Calculations on AuAlS2 (No. 122) with HSE06 hybrid DFT yield an electron effective mass m* of 0.20 m0.
With PBEsol+DMFT, we obtain for gamma-manganese monosulfide (remark: not the ground state) a theoretical bandgap energy of 1.34 eV.